Simulation summary

C12H4P2Se2 (P-1)
functional: HSE06+D3(BJ)
remark: doubtful
directionally averaged hole effective mass (harmonic mean): 1.883 m₀

monoclinic C<sub>2</sub>N<sub>4</sub>O<sub>4</sub>S<sub>3</sub> (C2/c, #15)
functional: r2SCAN+D3(BJ)-ATM
directionally averaged hole effective mass (harmonic mean): 3.424 m₀